DFT results

* 3C-SiC [F-43m], Sn on C's site, charge +3, 3 unpaired electrons: r2SCAN + T-matrix (remark: not checked against measurements; the defect's scattering is probably a little low; a charged defect's resonance can depend on the cell's size; leaves out scattering by the defect's spin or reorientation) lowest-lying phonon scattering resonance frequency, phase-shift derived, sharp or broad 3.2 THz
* wurtzite AlN, W at the Al position (WAl), +2 charge state with 1 unpaired e⁻: PBEsol (partly with r2SCAN force constants) + T-matrix (remark: not checked against measurements; the defect's scattering is probably a little low; a charged defect's resonance can depend on the cell's size; leaves out scattering by the defect's spin or reorientation; from a small supercell, whose images affect the defect strongly; the force constants are rough; sensitive to a small gap between the defect's levels) lowest-lying phonon scattering resonance frequency, phase-shift derived, sharp or broad 2.4 THz
* β-Ga₂O₃ [C2/m, monoclinic], Au at the Ga position (AuGa), octahedral Ga site, neutral charge state: PBEsol (partly with r2SCAN force constants) + T-matrix (remark: not checked against measurements) lowest-lying phonon scattering resonance frequency, phase-shift derived, sharp or broad 3.0 THz